Computed values

r2SCAN+U gives monoclinic CrMoF$_{7}$ in P2$_{1}$ a calculated band gap of 1.9 eV.
the RPA on the volume (on r2SCAN's orbitals) gives TlH3Br4 in R-3c a volume by the RPA of 25.31 Å³ per atom.
r²SCAN predicts that monoclinic Ti$_{4}$B$_{2}$N in P2$_{1}$ has a formation energy of -1.1 eV/atom.
r2SCAN+rVV10 gives SrHfS4 in P42/mmc a shear modulus of 34 GPa and a Young's modulus of 89 GPa.
r2SCAN+U gives orthorhombic CrTiO$_{4}$ in Pna2$_{1}$ a magnetic moment of 0.3 μB/atom.
HSE06 predicts that orthorhombic NiSeO$_{3}$ in Pnma has a mean altermagnetic splitting in HSE06 of 0.025 eV.
r²SCAN predicts that tetragonal TaFeSn$_{4}$ in P4/nbm has a magnetic moment of 0.0 μB/atom.
r2SCAN+U gives monoclinic Cu$_{2}$MnTiO$_{6}$ in P2/m a density of 5.29 g/cm³ and an energy above competing phases of 56 meV/atom.
r²SCAN gives tetragonal Mn$_{6}$AlSb in P4/mmm a magnetic moment of 0.0 μB/atom.
r2SCAN+rVV10 predicts that rhombohedral Pb$_{2}$SbBr in R-3m has a volume of 33 Å³/atom.
r²SCAN predicts that orthorhombic Pd$_{3}$Te$_{2}$ in Cmcm has a formation energy of -0.3 eV/atom.
r²SCAN predicts that orthorhombic ScIrH$_{3}$ in Cmcm has a calculated band gap of 0.0 eV.
r2SCAN+U predicts that the rhombohedral AlCr$_{7}$O$_{12}$ (0001) surface in R3 has a surface energy of 1.8 J/m2.
AFQMC on the volume (against r2SCAN) gives cubic GeSe in P2$_{1}$3 a correction by AFQMC to the volume of 1.2 %.
HSE06 gives BaAcGe3 in Fddd a magnetic moment of 0.0 μB/atom.
r2SCAN+rVV10 predicts that rhombohedral Bi in R-3 has a density of 9.37 g/cm³, an energy above competing phases of 71 meV/atom, a cohesive energy of 2.45 eV/atom and a states at Fermi level of 0.04 per eV per atom. Experiment gives Bi (R-3m) a cohesive energy of 2.18 eV per atom (0 K). Experiment gives Bi (phase not stated) a density of 9.8 g/cm³ (solid phase).